DFT results

[DFT-PBEsol] Co substituting for Sc at the Σ11 (113)[1-10] symmetric tilt grain boundary of L1₂ Al3Sc, solute coverage 1.81 atoms/nm² (remark: the functionals differ on the solute's moment): moment on the Co solute atom = 0.00 μ_B
[rev-vdW-DF2] hydroxyl-terminated bixbyite Y2O3(111) with 3.1 bridging OH groups per square nanometer, band of the skeletal bend at Y bonded to six O (mixed with the skeletal bend at Si bonded to three C and O; one mode per cell) at the reacting site after the step O-H* + SiMe3(NMe2) → O-SiMe3* + HNMe2, supercell cross-section 1.9 nm² (remark: not checked against measurements; the product may have lower forms; less sure, as it couples to atoms that were held): out-of-plane IR intensity per cell = 1.5 km/mol
[LAK on r2SCAN geometries] In-Ga-Zn oxide (amorphous, 1:2:1 metal atomic ratio), O atom (bonded to 4 In; 3.28 Å from the defect) at an O vacancy with one H 2.3 Å away (charge -1; as H on metal; the missing O was bonded to 1 In, 2 Ga and 1 Zn; the metals nearest to the vacant site are Ga at 1.6 Å, In at 1.7 Å, Ga at 2.5 Å, Zn at 2.6 Å and In at 3.7 Å) (remark: such values missed their lab check; a learned potential made the glass; metals trap two of the electrons, and in HSE06 such forms are almost never as stable as charge +1): electric quadrupole coupling constant C_Q of the O-17 nucleus = -1.62 MHz
[r2SCAN molecular dynamics] F/Si(100)-(2×1) (two F per dimer, one on each atom), one impact of a neutral 50 eV Ar atom, impinging normally, impact parameters 1.28 Å (F, 1.5 Å above the top) and 1.26 Å (Si, at the top), slab 0 K, depth below the host's uppermost atom, negative if above (remark: one trajectory, not a mean): kinetic energy of the substrate at t = 27.9 fs = 9.30 eV, kinetic energy of the substrate at t = 33.6 fs = 11.64 eV, kinetic energy of the substrate at t = 34.9 fs = 13.44 eV, kinetic energy of the substrate at t = 70.4 fs = 26.37 eV, kinetic energy of the substrate at t = 159 fs = 13.33 eV, kinetic energy of the substrate at t = 258 fs = 14.44 eV
[RPBE] Mo substituting for Al at the Σ3 (111)[1-10] symmetric tilt grain boundary in RhAl with the CsCl structure, areal solute density 1/0.61 nm⁻² (remark: not checked against measurements): minimum segregation energy over all sites, relative to a substitutional site in bulk RhAl (negative if bound) = -0.28 eV
[r2SCAN on r2SCAN+rVV10 geometries] bare C54-TiSi2(001), surface Ti atom (bonded to 8 Si, and to N of the adsorbate; 0.1 Å above the adsorbate-free surface's top heavy atom) beside reacted ZrCp(NMe2)3 (split into C9H17N2Zr (on Si and Ti) and C2H6N (on Ti)), coverage 0.64 per nm² (remark: the thin slab distorts; the surface is metastable, as it has a lower form; other products may be lower): initial-state Bader charge of Ti (no core hole) = 1.40 e, final-state Bader charge of Ti, including the core-hole charge = 0.99 e
[PBE0-D3(BJ) on r2SCAN+rVV10 geometries] GeSe in the amorphous state, reaction Ge-Ge + H2O → Ge-OH + H-Ge of one molecule with one Ge-Ge bond, one 2.59 Å bond taken as a low-TS, low-product site, its attacked Ge bound to 2 Se and 1 Ge and its leaving Ge bound to 3 Se and 1 Ge at 107°, 116° and 122° to the bond (remark: barely checked against measurements; a learned potential made the glass; probably about 0.2 eV too low, to judge by coupled cluster on molecules; the highest of 2 saddles): transition-state energy relative to the gas-phase molecule and pristine glass = 0.45 eV, reaction barrier measured from the molecule's most stable state beside the bond = 0.48 eV
[LAK on r2SCAN geometries] amorphous In-Ga-Zn oxide (In:Ga:Zn = 10:1:1), In atom (neighbours O at 2.11, 2.15, 2.18, 2.19, 2.20 and 2.30 Å; nearest metal In at 3.16 Å; 5.14 Å from the defect) at an O vacancy holding one H (charge 0; as H on metal; the missing O was bonded to 2 In and 1 Ga; nearest metals In at 2.1 Å, Ga at 2.2 Å, In at 2.4 Å, Zn at 3.8 Å and In at 3.9 Å) (remark: a learned potential made the glass; it may ionize in a larger cell; this form is never the stable one in HSE06): s contribution to the local spin moment in the PAW sphere = 0.002 electrons, p-orbital spin population in the atom's PAW sphere = 0.000 electrons, d spin density integrated over the atom's PAW sphere = 0.000 electrons
[DFT-r2SCAN] zinc-blende gallium arsenide (F-43m, No. 216), complex formed by an As-on-Ga antisite defect and substitutional B on the Ga site, defect charge +1, Cs point symmetry: average B–As bond length (4 bonds of the defect B, 64-site supercell, single k-point) = 2.160 angstrom, net μ_spin = 1 μ_B
[r2SCAN + one-dimensional multiphonon theory with HSE06 coupling] β-Si3N4 (P63/m), Al on Si's site next to interstitial H, net spin 1 μB at charge -1 and 0 μB at charge -2 (remark: one charge is never the lowest (negative U); it has rearranged away from the named sites; the pair isn't bound at some charges; one vibration describes it poorly; the carrier changes its orbital on the way; depends on where the coupling is taken; such values missed their lab check badly, and real capture can be far faster): direct non-radiative multiphonon capture cross-section for electrons at room temperature, defect initially in charge state -1 = 5.7e-19 cm²
[DD-PBE0 on HSE06 geometries] monoclinic zirconium dioxide (P21/c, No. 14), complex formed by substitutional Ta on the Zr site and an O vacancy, charge 0, spin 1/2, on the O site with 4 Zr at a mean 2.21 Å, about C1 symmetry, nucleus: Zr with 6 O at 2.08 to 2.22 Å, 3.34 Å from the atom with the most spin (remark: hardly checked against measurements for such a metal; the isotropic part is numerically unsure by about 3 MHz; the isotropic part lacks core polarization): a_iso(⁹¹Zr) = 14.6 MHz
[DFT-HSE06] baddeleyite-type hafnia, complex formed by substitutional Sn on the Hf site and substitutional Ta on the Hf site, μ_tot(q = -1) = 0 μB, μ_tot(q = -2) = 1 μB, q = -1 in a metastable atomic configuration: configuration-coordinate difference ΔQ between the q = -1 and q = -2 equilibrium geometries = 1.71 amu^½ Å, maximum ionic displacement between the -1 and -2 charge states = 0.11 angstrom